DFT results

rev-vdW-DF2//r2SCAN+rVV10 gives the etch step (*Si)2SiBr2 + HBr(g) → (*Si)SiBr3 + *SiH (HBr breaking the Si-Si back bond; once the site has reacted with 1 HBr) on Si(111) whose top-layer Si atoms each carry one Br (1.15 nm^2 surface supercell) (remark: not checked against measurements; includes the strain of a crowded layer; other bonds change too) a reaction energy (from the separated reactants to the product) of -1.63 eV.
ωB97M-V//ωB97X-D3(BJ) predicts that the gas-phase ion-pair formation e⁻ + SbMe2(NCO) → SbMe2⁺ + NCO⁻ + e⁻ (remark: not checked against measurements) has a thermochemical threshold energy at 0 K of 7.48 eV.
rev-vdW-DF2 predicts that CoCl on Si-terminated CoSi₂(111) with 2.7 Co atoms per nm² preadsorbed (cell cross-section 1.12 nm^2) (remark: this method missed its lab check on clean surfaces; the program warned about an electronic state) has a formation energy (against Co(s), HCl(g) and H2(g)) of -1.06 eV and a change in adsorption energy from the clean surface (positive if weaker) of 0.11 eV.
transition-state theory on rev-vdW-DF2//r2SCAN+rVV10 predicts that SiH4 adsorbed on amorphous Si2N2O with 1.7 NH2, 3.4 OH and 3.4 NH per nm² (1.18 nm² cell, gas at 10 Pa) (remark: not checked against measurements; one patch of a glass that a learned potential made; the slab has a lower form) has a log10 of the equilibrium fractional coverage by the intact molecule, ignoring reactions (250 °C) of -8.4.
rev-vdW-DF2 gives CH₃CCH* → CH₂CCH* + H* on the N-terminated ε-TaN(101̄1) surface (remark: not checked against measurements) a reaction energy (each species adsorbed separately) of -0.82 eV.
HSE06 on r2SCAN geometries predicts that an In atom (bonded to 6 O; 3.40 Å from the defect) at interstitial H (charge -1; as H on metal; nearest metals In at 1.8 Å, In at 2.1 Å, In at 2.9 Å, In at 2.9 Å and In at 3.2 Å) in amorphous phase of In-Ga-Zn-O with 10:1:1 cation stoichiometry (remark: such values missed their lab check, which had only other elements; a learned potential made the glass; usually not the lowest form at this charge) has a quadrupole coupling C_Q of ¹¹⁵In of 171 MHz.
r2SCAN ΔSCF on r2SCAN+rVV10 geometries gives a surface O atom (bonded to Zn and Ga, and to Si of the adsorbate; 0.4 Å below the adsorbate-free surface's top heavy atom) beside reacted SiH(NMe2)3 (split into C6H18N3Si (on O) and H (on Ga)) on amorphous InGaZnO4 with 6.9 OH per nm² (coverage 0.86 per nm²) (remark: its lab check passed, but had no case like this; one small patch, and a learned potential made the glass; the surface is metastable, as it has a lower form; other products may be lower) a core-level O 1s binding energy (from the vacuum level of the adsorbate-free surface, calibrated to one measured line) of 536.02 eV, a core-level O 1s binding-energy shift (relative to the substrate's own line) of 1.47 eV, an initial-state part of the O 1s shift (relative to the substrate's own line) of 0.70 eV and a final-state (screening) part of the O 1s shift (relative to the substrate's own line) of 0.77 eV.
r2SCAN-D4//ωB97X-D3(BJ) predicts that the gas-phase dissociative ionization e⁻ + RhMe(CO) → Rh(CO) + CH3⁺ + 2 e⁻ (remark: not checked against measurements) has a thermochemical threshold energy at 0 K of 12.52 eV.
PBEsol ΔSCF on r2SCAN+rVV10 geometries predicts that a C atom (in C5MoO5; bonded to O and Mo; one of 2 alike) of the adsorbed product of the step Mo(CO)6 → Mo(CO)5* + CO* on pristine platinum (111) substrate (at a coverage of 0.94/nm²) (remark: not checked against measurements; the program warned about the relaxation's electronic state; the product may have lower forms) has a core-level C 1s binding-energy shift (relative to C bonded to O and Mo in gaseous hexacarbonylmolybdenum, after adding the adsorbate-free surface's work function) of -1.87 eV.
r2SCAN+rVV10//rev-vdW-DF2 gives the reaction Ti(N(CH3)2)2* + H* → Ti(N(CH3)2)* + HN(CH3)2* on Si-terminated TiSi(210) (axes b < c < a) (remark: the same calculation in rev-vdW-DF2 missed its lab check; a lower minimum lies just before the saddle; only an estimate, as no saddle converged) an activation barrier from the separately adsorbed reactants of 1.21 eV.
rev-vdW-DF2 predicts that an adlayer of PhMe on Mo(110) (cell cross-section 1.75 nm^2) has a work function (2.3 per nm²) of 3.49 eV and a mean Bader charge per adsorbate (2.3 per nm²) of -1.09 e.
B3LYP-D4/C-PCM predicts that the aqueous cleavage of the Sb-O bond of Sb(OH)2-OSb(OH)2 (a cluster model of the native oxide of a III-V compound of Sb) by water (associative route in pure H₂O, 3 explicit waters in addition to the reactants) (remark: this method missed its lab check) has a Gibbs energy rise at 25 °C (between the two points that set ωB97M-V's barrier) of 59.3 kJ/mol.